## hafnium titanium nickel silicide HfTi2Ni2Si3 (space group Pm, monoclinic), neutral Ni vacancy (3-fold site), calculated in a cell of 32 atoms
r²SCAN+rVV10 results
density of states within about 0.4 eV of the Fermi level: 0.752 states/eV per atom

## Rb2OsF2Br4 (space group C2/m, monoclinic), O substitutional on F, substitution level 1/8
r2SCAN meta-GGA results
net spin moment of the cell: 7 μB
largest spin moment on one atom: 1.145 μB